Simulation summary

Formula  System  Theory  Remark  Minimum P-P bond length between adsorbate and surface [Å]  Nearest-neighbour P_ads–Si_surf distance [Å]  Maximum F-P bond length within the adsorbate [Å]
PF3 adsorbed on Si-terminated IrSi(011) (axes b < a < c) precovered with 10.2 P per nm²  1.57 nm² cell  rev-vdW-DF2  the surface itself rearranges; the layer rearranges into a higher form than its reference, and a lower one may exist  2.37  2.40  1.65